First-principles data

With r2SCAN+rVV10, we obtain for Ti2SiTe2 (space group R-3m) a magnetic moment of 0.00 μB per atom.